Computed values

When SrO3 (P-421m) is calculated with r²SCAN, the bulk elastic modulus is 83 GPa.

When Rb2Li2ZrSe4 (C222) is calculated with PET-MAD-S 1.6+D3(BJ) (machine-learned potential), the bulk elastic modulus is 19 GPa.

When CdHg₃STe₃ (No. 38) is calculated with Stillinger-Weber (force field), the bulk elastic modulus is 47 GPa.

When Ir₇In (No. 225) is calculated with PET-MAD-S 1.6 (machine-learned potential), the bulk elastic modulus is 270 GPa.

We ran MACE-MPA-0 (machine-learned potential) on Hf₂W₂C₃ (No. 12) and found that its bulk elastic modulus is 224 GPa.

When CoPtCu6 (P-6m2) (on the lattice of CoPtNi6) is calculated with r²SCAN, the bulk elastic modulus is 242 GPa.

When LuOs2Ge2 (I4/mmm) is calculated with GGA-PBEsol, the bulk elastic modulus is 170 GPa.

When W₂VS₅Te (No. 156) is calculated with rVV10, the bulk elastic modulus is 55 GPa.

We ran r²SCAN on Sc₆AsN₅ (No. 157) and found that its bulk elastic modulus is 124 GPa.

When Ga3Al2As2Sb3 (I-4m2) is calculated with r²SCAN, the bulk elastic modulus is 61 GPa.

When Al₇P₂As₃Sb₂ (No. 160) is calculated with PET-OMat-S (machine-learned potential), the bulk elastic modulus is 63 GPa.

When AlBNP (C2/m) is calculated with r2SCAN+rVV10, the bulk elastic modulus is 122 GPa.

We ran PET-OMAD-S (machine-learned potential) on Ti₄PbC₃ (No. 194) and found that its bulk elastic modulus is 160 GPa.

When NbCoAl (No. 189) is calculated with SevenNet-l3i5 (machine-learned potential) (remark: doubtful: it relaxed to a cell whose proportions differ from the given one's by over 8%), the bulk elastic modulus is 191 GPa.

When TiV₂CN₂ (No. 139) is calculated with PET-OMat-S (machine-learned potential), the bulk elastic modulus is 277 GPa.

When MnAl₆Ge₂ (No. 189) is calculated with GGA-PBEsol, the bulk elastic modulus is 94 GPa.

When CrPt₄CoP (No. 123) is calculated with PET-OMat-S (machine-learned potential), the bulk elastic modulus is 186 GPa.

When WVS₂Se₂ (No. 187) is calculated with rVV10, the bulk elastic modulus is 52 GPa.

When Au₂GaGe₂ (No. 36) (in the unit cell of Au₂GaSn₂) is calculated with r²SCAN, the bulk elastic modulus is 9 GPa.

We ran SevenNet-l3i5 (machine-learned potential) on HfNi₄Hg (No. 216) and found that its bulk elastic modulus is 204 GPa.

We ran PET-OMat-S (machine-learned potential) on HfMn₂Cu (No. 123) and found that its bulk elastic modulus is 104 GPa.

When AuGaClBr₃ (No. 1) is calculated with r²SCAN, the bulk elastic modulus is 5 GPa.

We ran SevenNet-l3i5 (machine-learned potential) on MgIrCuZn (No. 47) (remark: doubtful: it relaxed to a cell whose proportions differ from the given one's by over 8%) and found that its bulk elastic modulus is 138 GPa.

When MnCo₃Ga₂ (No. 164) is calculated with MACE-MPA-0 (machine-learned potential), the bulk elastic modulus is 173 GPa.

When ZnGaSbS (No. 160) is calculated with PET-OMat-S (machine-learned potential), the bulk elastic modulus is 49 GPa.

When K₂FeSe₂O₆ (No. 166) is calculated with MACE-MPA-0 (machine-learned potential), the bulk elastic modulus is 50 GPa.

We ran r²SCAN on Sc₅In₃ (No. 65) (remark: doubtful: it relaxed to a cell whose proportions differ from the given one's by over 8%) and found that its bulk elastic modulus is 60 GPa.

When Ta₃W₃Mo₂ (No. 35) is calculated with MACE-MPA-0 (machine-learned potential), the bulk elastic modulus is 294 GPa.

When MgPd3 (P63/mmc) is calculated with PET-OMat-S (machine-learned potential), the bulk elastic modulus is 127 GPa.

When NiAgPd₃Al (No. 187) is calculated with EAM (force field), the bulk elastic modulus is 133 GPa.

We ran rev-vdW-DF2 on H₄GeNCl₃ (No. 146) and found that its bulk elastic modulus is 11 GPa.

When TiNi₃ (No. 11) is calculated with PET-OMat-S (machine-learned potential), the bulk elastic modulus is 187 GPa.